First-principles data

La3TiO (Pm-3m)
functional: DFT-PBEsol
magnetic moment per atom: 0.00 μB per atom